DFT results

Be2HgZn3S6 (C2, monoclinic), (1 0 0) face, 16.7 Å film | DFT-PBEsol | E_vac − E_CBM: 3.84 eV